{"formula": "GaS", "case": "2D slab", "xc": "DFT (r2SCAN)", "wavenumber of the lowest-lying optical phonon at the Brillouin zone centre (negative if imaginary) [cm⁻¹]": 59.95}
{"formula": "LaScB₆C₆", "sg": "No. 160", "xc": "MACE-MPA-0 (machine-learned potential)", "wavenumber of the lowest-lying optical phonon at the Brillouin zone centre (negative if imaginary) [cm⁻¹]": -168.6}